* amorphous Hf40Al26Y22Sc12 oxide: r2SCAN (remark: a learned potential made the glass) static dielectric constant 18.1
* amorphous 38.8In2O3·45SnO2·16.3Al2O3: r2SCAN (remark: a learned potential made the glass) static dielectric constant 14.3